DFT results

rev-vdW-DF2 run on SnS (P63mc) (remark: doubtful) finished: average distance from the Sn site to its 6 nearest neighbors = 3.028 Å
LDA run on tin zinc oxide (SnZn3O4) (C2/m, no. 12) finished: average distance from the Sn site to its 6 nearest neighbors = 2.452 Å
r2SCAN run on HfSnSi2O8 (P2) finished: average distance from the Sn site to its 6 nearest neighbors = 2.047 Å
PBE run on SnGeO3 (C2/c, no. 15) finished: average distance from the Sn site to its 6 nearest neighbors = 2.578 Å